DFT results

orthorhombic CaYPd2Al4 (space group Amm2, No. 38) by r2SCAN meta-GGA -> stiffness coefficient c44 36.8 GPa, stiffness coefficient c55 43.0 GPa, stiffness coefficient c66 79.0 GPa
monoclinic Ba4PSe2Br (space group P2/m, No. 10) by HSE06 hybrid DFT -> calculated band gap 1.18 eV
cubic Ba2TbSbO6 (space group Fm-3m, No. 225) by r2SCAN meta-GGA -> highest ν_NQR(O) 1.18 MHz
orthorhombic In2WO6 (space group P212121, No. 19) by r2SCAN meta-GGA -> Pugh's ductility index (B/G) 2.69, P-wave velocity V_P 5.69 km/s, shear sound velocity 2.84 km/s, average sound speed v_avg 3.18 km/s, θ_D 411 K, κ_L,min 1.2 W/(m·K)
orthorhombic NdTe3 (neodymium tritelluride) (space group Cmcm, No. 63) by r2SCAN+rVV10 -> modulus of rigidity (G) 24.7 GPa, Young's modulus E 62.5 GPa, Poisson's ratio 0.27, mass density 6.99 g/cc, K 40.2 GPa, A_U 1.9
orthorhombic CrFe3B2 (space group Fmm2, No. 42) by r2SCAN meta-GGA -> average Bader charge of Cr 0.75 e, average Bader charge of Fe 0.26 e, average Bader charge of B -0.77 e
trigonal CsPbScF6 (space group P312, No. 149) by r2SCAN meta-GGA -> m*_DOS (electrons) 2.0 mₑ, N_C (300 K) 7e+19 per cm³, energy separation to the next conduction band 1.10 eV, hole mass 8.0 mₑ, hole density-of-states effective mass 12 mₑ, N_V (300 K) 1.1e+21 per cm³
orthorhombic Ba3Ga2Si3 (space group Cmcm, No. 63) by r2SCAN meta-GGA -> average Bader charge of Ba 1.14 e, average Bader charge of Ga -0.45 e, average Bader charge of Si -0.84 e
orthorhombic TaMoS4 (space group Cmm2, No. 35) by HSE06 hybrid DFT -> calculated minimum vertical gap between the valence and conduction bands 0.75 eV
orthorhombic Ag5AsSe4Cl2 (space group Amm2, No. 38) by r2SCAN+rVV10 -> magnitude of the Cl quadrupole coupling constant 11.4 MHz, highest ν_NQR(Cl) 5.73 MHz
Sr2Zn5Sn (space group Cmcm) by r2SCAN meta-GGA -> formation enthalpy -0.33 eV/atom
cubic HfNiSb (space group F-43m, No. 216) by r2SCAN meta-GGA -> CIELAB lightness L* 68, a* value -1, CIELAB b* (+ yellow, − blue) -7, CIELAB chroma 7